Calculated properties

Compound; Symmetry; Theory; Result
CaRh6Si4; P-6m2; r²SCAN; "electron occupation of the 4d subshell per rhodium atom 8.4; occupied Rh 4d band centre relative to EF -2.91 eV; electron occupation of the 3p subshell per silicon atom 2.7; occupied Si 3p band centre relative to EF -4.23 eV"
Cl4FO2U2; Cmmm; r2SCAN+U; "average atomic basin volume of uranium from Bader analysis 17.0 Å³; average atomic basin volume of oxygen from Bader analysis 17.3 Å³; average atomic basin volume of chlorine from Bader analysis 30.2 Å³; average atomic basin volume of fluorine from Bader analysis 15.8 Å³"
SrMg2CoGa; P4/mmm; r²SCAN; "average atomic basin volume of strontium from Bader analysis 21.9 Å³; average atomic basin volume of magnesium from Bader analysis 10.8 Å³; average atomic basin volume of cobalt from Bader analysis 39.9 Å³; average atomic basin volume of gallium from Bader analysis 29.1 Å³"
BaCa9Sr2; P4/mmm; r²SCAN; "magnetic polarization J 0.034 T; spin polarization at EF -13 %"
Sr2MnGaO5; Ima2; r2SCAN+U; "stiffness matrix element C11 183 GPa; stiffness matrix element C12 106 GPa; stiffness matrix element C13 92.1 GPa; stiffness matrix element C22 195 GPa; stiffness matrix element C23 67.4 GPa; stiffness matrix element C33 226 GPa"
Ti2Rh3Zn; P4/mmm; r²SCAN; "average atomic basin volume of titanium from Bader analysis 9.1 Å³; average atomic basin volume of rhodium from Bader analysis 18.6 Å³; average atomic basin volume of zinc from Bader analysis 11.6 Å³"
Li4RhPdTl2; P-4m2; r²SCAN; "interband ε2 at 0.5 eV 69; interband ε2 at 0.75 eV 51; interband ε2 at 1 eV 36; interband ε2 at 1.25 eV 14; interband ε2 at 1.5 eV 11; interband ε2 at 2 eV 8.8"
B6TaV2; P6/mmm; r²SCAN; "electron occupation of the 5d subshell per tantalum atom 4.0; occupied Ta 5d band centre relative to EF -5.24 eV; electron occupation of the 3d subshell per vanadium atom 3.9; occupied V 3d band centre relative to EF -3.22 eV; electron occupation of the 2p subshell per boron atom 2.6; occupied B 2p band centre relative to EF -6.43 eV"